First-principles data

gaseous Re(OH) (name: hydroxorhenium) was studied in CCSD(T)//ωB97X-D3(BJ) (remark: not checked against measurements), where its ionisation energy (vertical) equals 7.81 eV, its adiabatic ionisation energy equals 7.78 eV, its vertical electron affinity equals 0.63 eV, its adiabatic EA equals 0.87 eV and its vertical detachment energy of the anion equals 1.18 eV.

Within ωB97M-V//ωB97X-D3(BJ), gaseous ZrBr2 (name: zirconium dibromide) (remark: not checked against measurements; a ground state's spin is unsure) is found to have an adiabatic EA of 1.64 eV and a vertical detachment energy of the anion of 1.67 eV.

an unsupported 6-cation-layer Hf0.5Zr0.5O2 (-111) slab cleaved from the monoclinic P21/c phase (Hf and Zr in alternate planes, bare, doped with 1 Ge for Hf per 44 Å² cell, dopants in the outermost cation layer) was studied in r2SCAN+rVV10 (remark: not checked against measurements; the k-mesh can miss a band edge), where its IE (dopant-side face) equals 6.62 eV, its VBM depth below the far-side vacuum level equals 6.84 eV, its electron affinity of the surface near the dopants equals 2.73 eV, its electron affinity (EA) at the face farther from the dopants equals 2.95 eV and its calculated energy gap (counting any surface states) equals 3.89 eV.

A P_Si-Zr_Si pair in α-quartz silica (charge +1, C1 symmetry, atom: the defect's P, with 4 O as neighbours) was studied in HSE06 at r2SCAN's lattice, where its Einstein frequency along the stiffest axis (all other atoms fixed) equals 805 cm-1.

Within ωB97X-D3(BJ), gaseous RhCp(PH3)⁺ (doublet, cation of: (cyclopentadienyl)(phosphine)rhodium) is found to have a zero point energy (ZPE) of 3.074 eV.

one Mg atom on a suspended graphene membrane with two adjacent carbon atoms missing was studied in HSE06+rVV10 on r2SCAN+rVV10 geometries (remark: the same calculation in r2SCAN+rVV10 missed its lab check), where its adsorption energy at the most stable site, relative to the isolated atom (positive = bound) equals 1.72 eV, its ΔE_TS for atom permeation, referenced to the gas-phase atom equals -0.82 eV, its energy of the most strongly bound site measured from the adatom state on the pristine sheet equals -1.54 eV and its energy at the through-sheet saddle point with respect to an adatom on the defect-free sheet equals -0.65 eV.

Within HSE06 on r2SCAN geometries, an In atom (bonded to 5 O; 3.64 Å from the defect) at interstitial H (charge +1; as a hydroxyl; nearest metals In at 2.7 Å, In at 2.7 Å, In at 2.8 Å, In at 2.8 Å and In at 2.9 Å) in amorphous InGaZnO_x (In/Ga/Zn molar ratio 10/1/1) (remark: such values missed their lab check, which had only other elements; a learned potential made the glass) is found to have a quadrupole coupling constant C_Q of ¹¹⁵In of 196 MHz.

Within PBEsol on r2SCAN+rVV10 geometries, tetragonal (P4mm) PbTiO3(001) sandwiched between short-circuited Cr(001) electrodes (abrupt interfaces, bcc Cr metal strained to match a single-domain, PbO-terminated film of 17 cation planes) (remark: the same calculation in HSE06 missed its lab check; carriers spilled into the film in r2SCAN+rVV10, so barriers and fields reflect a pinned band edge, not the interface) is found to have a Φ_n (P pointing away from the interface) of -0.14 eV, an E_C − E_F at the interface that the polarisation points towards of 0.01 eV, a p-type SBH (polarization away from the interface) of 1.85 eV and a hole barrier Φ_h at the interface with positive bound polarization charge of 1.69 eV.

Within r2SCAN + Landauer transport, the Σ55 (756)[11-2] symmetric tilt grain boundary in fcc Ir (remark: this method missed its lab check) is found to have a specific resistance of 0.464 fΩ m², a 1 − T̄ (T̄ = mean electron transmission probability) of 47.1 % and a ballistic Landauer conductance per unit area of 1.014 ×10¹⁵ S/m².

Within rev-vdW-DF2, the band of the bend of SiH bonded to Ge (mixed with the bend of SiH bonded to three Si; one mode per cell) at the reacting site after the step SiH3* → SiH* + H2(g) (at two bonded surface atoms (Ge-SiH3 and Ge-H)) on otherwise H-covered Si(110) (1.3 nm² cell) (remark: the product may have lower forms) is found to have an ω_harm of 589 cm-1.

an unsupported (111) nanosheet comprising 5 cationic layers of orthorhombic Pca21-ZrO2 (P ∥ c, 2 × (O → NH) per face, 46 Å² cell) was studied in one-shot HSE06 on r2SCAN+rVV10 orbitals and geometries (remark: not checked against measurements; sensitive to the arrangement of H; the k-mesh can miss a band edge), where its ionisation potential at the positive polar surface equals 5.42 eV, its IP on the negative side of the polarization equals 6.83 eV, its electron affinity χ of the positively poled surface equals 1.30 eV, its electron affinity (negative polarization face) equals 2.71 eV and its calculated energy gap (counting any surface states) equals 4.12 eV.

Within r2SCAN on r2SCAN+rVV10 geometries, the adsorbed product of the step N-H* + AlEt3 → N-AlEt2* + C2H6 on AlN(10-10) with one NH2 on each surface Al atom and one H on each surface N atom (θ = 1.08 nm⁻²) (remark: the product may have lower forms) is found to have a change in the vacuum energy level from the adsorbate-free to the adsorbate-covered surface of 0.29 eV.